At the r²SCAN+U level, LiAlCr4O6 (space group C222, No. 21) shows a maximum local magnetic moment of 2.88 Bohr magnetons, a saturation magnetisation μ_0M_s of 0.00 T and an energy of the lowest non-ferromagnetic order relative to the ferromagnetic state of -268 meV per magnetic atom.
According to r²SCAN+rVV10, Si3S7 (space group P-3m1) has a maximum local magnetic moment of 0.40 Bohr magnetons, a saturation magnetisation μ_0M_s of 0.00 T and an energy of the lowest non-ferromagnetic order relative to the ferromagnetic state of -1 meV per magnetic atom.
According to r²SCAN+U+rVV10, Rb7Mn2I11 (space group P1) (remark: the magnetic order is undecided) has a maximum local magnetic moment of 4.64 Bohr magnetons, a saturation magnetisation μ_0M_s of 0.00 T and an energy of the lowest non-ferromagnetic order relative to the ferromagnetic state of 0.0 meV per magnetic atom.
At the r2SCAN level, CaZr5C3 (space group P-1) (remark: the magnetic order is undecided) shows a maximum local magnetic moment of 0.09 Bohr magnetons, a saturation magnetisation μ_0M_s of 0.01 T and an abs(P(EF)) of 9 %.
At the r2SCAN level, BaRuI6 (space group P-1, No. 2) (remark: the magnetic order is undecided) shows a maximum local magnetic moment of 0.89 Bohr magnetons, a saturation magnetisation μ_0M_s of 0.00 T and an abs(P(EF)) of 0.00 %.
According to r2SCAN, Ni3Fe5AlCr3O15N (space group Cm) has a maximum local magnetic moment of 3.69 Bohr magnetons and an energy of the lowest non-ferromagnetic order relative to the ferromagnetic state of -238 meV per magnetic atom.
According to HSE06, Cu2Ge3O8 (space group C2/m, No. 12) (remark: the magnetic order is undecided) has a maximum local magnetic moment of 0.78 Bohr magnetons, a saturation magnetisation μ_0M_s of 0.00 T and an energy of the lowest non-ferromagnetic order relative to the ferromagnetic state of -1 meV per magnetic atom.
According to r2SCAN, VRu3Si2 (space group P4/nmm) has a maximum local magnetic moment of 1.02 Bohr magnetons, a saturation magnetisation μ_0M_s of 0.00 T, an abs(P(EF)) of 0.00 % and an energy of the lowest non-ferromagnetic order relative to the ferromagnetic state of -6 meV per magnetic atom.